DFT results

zirconium trisulfide (ZrS3) in P21/m by r2SCAN+D4 -> bulk modulus B 39 GPa